We ran hybrid DFT (HSE06) on neutral N in an interstitial position in Sc3O [P6_322, hexagonal] (supercell size: 24 atoms, chemical potential limit: O-rich) (remark: doubtful: it includes the strain energy of another functional's geometry) and found that its defect formation energy is -3.30 eV.
We ran DFT (PBEsol) on a neutral Al-site vacancy (next to 4 As) in Al5As3Se3 [Pm, monoclinic] (pure-element reservoirs, 33-atom supercell) (remark: doubtful) and found that its defect formation energy is 3.96 eV.